{"compound": "Ti2NbVO8", "space_group": "#10", "system": "(001) plane strained biaxially by +1.5%", "method": "r²SCAN", "volume [Å3/atom]": 10.9}
{"compound": "MoNi2Si2", "space_group": "I4/mmm", "method": "SCAN", "theoretical E_gap [eV]": 0.00}
{"compound": "In4GaAs3Sb2", "space_group": "#44", "method": "GGA-PBEsol", "DOS within ~0.2 eV of EF [states/eV per atom]": 0.541}
{"compound": "LiIn5S4Se4", "space_group": "#111", "system": "uniaxial strain ∥ [110]: -2%", "method": "r²SCAN", "remark": "doubtful", "direction-averaged hole mass mh (harmonic mean) [m_0]": 0.521}
{"compound": "YAuOS", "space_group": "#67", "system": "(001) plane strained biaxially by -1%", "method": "HSE", "theoretical E_gap [eV]": 1.13}
{"compound": "palladium metaarsenate (PdAs2O6)", "space_group": "#162", "system": "(10-10) plane strained biaxially by +1%", "method": "AM05", "DOS within ~0.2 eV of EF [states/eV per atom]": 0.448}
{"compound": "Pd5Ni2Si2Ge2", "space_group": "#156", "method": "LDA", "formation energy [eV/atom]": -0.39}
{"compound": "Ta4Al2CN", "space_group": "P-31m", "method": "PET-OMat-S (machine-learned potential)", "shear modulus (VRH average) [GPa]": 96.18, "isotropic Young's modulus in the Voigt–Reuss–Hill (VRH) scheme [GPa]": 245.7, "highest Γ-point phonon frequency of the simulation cell [cm⁻¹]": 673.7, "relative energy vs. P-3m1 ordering [meV atom⁻¹]": -7.126, "Hill-averaged Poisson ratio": 0.277, "polycrystalline longitudinal elastic wave velocity vl [km s⁻¹]": 5.179}
{"compound": "K3SeF", "space_group": "#221", "system": "with the lattice vectors of K3TeF", "method": "r²SCAN", "direction-averaged hole mass mh (harmonic mean) [m_0]": 1.012, "shear modulus (VRH average) [GPa]": 12.92, "isotropic Young's modulus in the Voigt–Reuss–Hill (VRH) scheme [GPa]": 30.76, "elastic stiffness coefficient c11 [GPa]": 40.03, "elastic stiffness coefficient c12 [GPa]": 4.87}
{"compound": "MgCd3Te4", "space_group": "#7", "method": "vdW-DF-C09", "remark": "doubtful: it includes the strain energy of another functional's geometry", "relative energy vs. I-42m ordering [meV atom⁻¹]": -0.386}
{"compound": "ErLa2O4Cl", "space_group": "#123", "method": "r²SCAN", "remark": "not the ground state", "net spin moment [Bohr magnetons per atom]": 0.38}
{"compound": "Co2Pd2Ni3", "space_group": "C2/m", "method": "v2-sregTM", "DOS within ~0.2 eV of EF [states/eV per atom]": 0.892, "spin polarisation near the Fermi level [%]": -73.11, "largest on-site spin moment [μB]": 1.907}